DFT (PBEsol) predicts that a neutral Si-on-Pt antisite in PtNi2Si3 [R3m] (24-atom cell, from the pure elements) has a defect formation energy of 0.26 eV.

MACE-MPA-0 (machine-learned potential) gives Zn3SiGe2P6 [C2, no. 5] a shear sound speed (polycrystalline) of 3.052 km s⁻¹ and an elastic-constant Debye temperature T_D of 372.1 K.